Simulation summary

Ti2N (P42/mnm), S migration by the interstitial mechanism, at rest S takes a site of N and pushes that atom out, in the fastest direction, along [001], under 1 bar each of H2S and H2, as if the solution stayed dilute and no compound formed | r²SCAN + harmonic transition-state theory (remark: not checked against measurements; the lowest interstitial has a host atom off its site, which may take a high barrier to reach; in the undisturbed crystal it would dissolve less, bind to vacancies more strongly and perhaps move faster; one saddle of the network is mostly a move of host atoms, with an assumed prefactor; reaching this path from the most stable site may cost more) | log10 of the permeability in atoms/(m s) (100 °C) 9.6 | log10 of the permeability in atoms/(m s) (400 °C) 13.8 | log10 of the permeability in atoms/(m s) (800 °C) 15.9
clean c-TaN(100) with a distorted structure, intact adsorbed Sn(NMe2)4, θ = 0.65 nm⁻² | r²SCAN on r²SCAN+rVV10 geometries (remark: the thin slab distorts; the surface is metastable, as it has a lower form; at best metastable, as a reacted form is lower) | work function with the adsorbate 2.75 eV
amorphous In-Zn mixed oxide with a molar In-to-Zn ratio of 1:2, O atom (bonded to 1 In and 3 Zn; 3.24 Å from the defect) at interstitial H (charge -1; as H on metal; nearest metals Zn at 1.8 Å, In at 2.0 Å, Zn at 2.8 Å, Zn at 3.0 Å and In at 3.0 Å) | r²SCAN (remark: not checked against measurements; a learned potential made the glass; usually not the lowest form at this charge; without the cell's charged background, about 0.2 eV higher per unit of positive charge; with the core hole its sign may differ) | initial-state O 1s binding-energy shift (relative to its element's mean in the defect-free film) -0.11 eV | initial-state O 1s binding-energy shift (relative to the same atom without the defect) -0.07 eV
elementary step TaCl5* → TaCl4* + Cl* on the Si termination of TaSi2(10-12) at 17.7 nm⁻² Ta precoverage, cell cross-section 1.53 nm^2 | rev-vdW-DF2 (remark: the layer has a lower arrangement that the search missed; the surface itself rearranges) | Ta-Cl distance in the transition state (breaking bond) 3.43 Å | magnitude of the transition state's imaginary frequency (rigid slab) 59 cm-1 | net Bader charge on the adsorbate in the transition state -2.19 e | zero-point correction to the forward barrier -0.01 eV
gaseous TaF4(NHtBu), name: (tert-butylamido)tetrafluorotantalum | G0W0@ωB97X-D3(BJ)//ωB97X-D3(BJ) (remark: not checked against measurements) | binding energy of occupied level 7 (counted from the highest, with levels of like energy grouped) 14.3 eV | binding energy of occupied level 8 (counted from the highest, with levels of like energy grouped) 14.4 eV | binding energy of occupied level 9 (counted from the highest, with levels of like energy grouped) 14.8 eV | binding energy of occupied level 10 (counted from the highest, with levels of like energy grouped) 14.9 eV | binding energy of occupied level 11 (counted from the highest, with levels of like energy grouped) 15.0 eV | binding energy of occupied level 12 (counted from the highest, with levels of like energy grouped) 15.3 eV
gaseous AlMe(Me-amd), name: (N,N'-dimethylacetamidinato)(methyl)aluminium | binary-encounter-Bethe (BEB) theory on G0W0 levels//ωB97X-D3(BJ) (remark: this method missed its lab check) | peak total electron-impact ionization cross section 22.6 Å²
cyclo[C(CHCH3)CH(O)CHCHCH](ads) + O(ads) → cyclo[C(CHCH2)CH(O)CHCHCH](ads) + OH(ads) on Rh(100) | harmonic transition-state theory on RPBE//rev-vdW-DF2 | log10 of the forward rate constant in s⁻¹ (200 °C, per site at unit coverages) 1.7 | log10 of the forward rate constant in s⁻¹ (300 °C, per site at unit coverages) 3.5 | log10 of the forward rate constant in s⁻¹ (400 °C, per site at unit coverages) 4.8 | log10 of the backward rate constant in s⁻¹ (300 °C, per site at unit coverages) 1.2
Ti2CN (I4_1/amd, #141), interstitial Pd, alloy with an ordered atomic arrangement | RPBE on r²SCAN geometries (remark: not checked against measurements; it pushes an atom of N off its site) | solution energy (against bulk Pd) 7.55 eV
amorphous HfO2 with a surface OH density of 6.7 nm⁻², F atom (bonded to C, and to Hf of the surface) of intact adsorbed CH2F2, θ = 0.84 nm⁻² | r²SCAN on r²SCAN+rVV10 geometries (remark: one small patch, and a learned potential made the glass) | Bader charge of F (ground state) -0.68 e | Bader charge of F (with the core hole, counting its charge) 0.05 e | adsorbate's gain of Bader electrons with the core hole (which overstates the charge transfer) 0.10
monoclinic zirconium(IV) oxide (P2_1/c, #14), Mg incorporated on the Zr sublattice complexed with Cl incorporated on the O sublattice, lowest-energy configuration for each charge state | HSE06 (remark: not checked against measurements) | relaxation volume (charge -1, Fermi level at the valence band top) 7.5 Å³ | relaxation volume (charge -1, Fermi level at the conduction band bottom) 8.0 Å³ | slope of the formation energy with tensile biaxial strain in the (001) plane (charge -1, Fermi level at the valence band top) -150 meV/% | slope of the formation energy with tensile strain under uniaxial stress along [100] (charge -1, Fermi level at the valence band top) -72 meV/%
zinc-blende InP (F-43m), O on P's site next to Sn on In's site, charge 0, atom: Sn with 3 P at 2.61 Å and 1 O at 3.09 Å, part of the defect | HSE06 ΔSCF on r²SCAN geometries (remark: such values missed their lab check, which had only other elements; one k-point can split like atoms by about 0.3 eV) | core-level Sn 3d binding-energy shift (relative to Sn on In's site at charge +1) -1.25 eV
SiBr3Cl bound to the Si-terminated (210) face of HfSi (unit cell with b < c < a) | rev-vdW-DF2 (remark: this method missed its lab check) | adsorption energy (negative if bound) -0.88 eV | formation energy (against HCl(g), SiH4(g), HBr(g) and H2(g)) -3.91 eV